According to transition-state theory on rev-vdW-DF2//r2SCAN+rVV10, the reaction [CH3O3S]* + Hf(NMe2)4 → NMe2* + [CH3O3S]Hf(NMe2)3 (Hf(NMe2)4 = tetrakis(dimethylamido)hafnium) at a full inhibitor layer of methanesulfonic acid (bound by MeSO3H + OH* → CH3SO3* + H2O; 3.4 per nm²) on amorphous SiO₂ with 4.1 OH/nm² (supercell area 1.45 nm², p_gas = 10 Pa) (remark: not checked against measurements; an unconfirmed saddle; one patch of a glass that a learned potential made; the slab has a lower form; with estimated vibrations) has an Arrhenius activation energy Ea with the adsorbed state as initial state, T = 250 °C of 0.92 eV, a base-10 logarithm of the unimolecular rate constant from the adsorbed state in s⁻¹ at 250 °C of 4.2, a log10 of the backward rate constant (s⁻¹) at 250 °C of -1.5 and a log10 γ (γ = reaction probability per collision) at 250 °C of -11.8.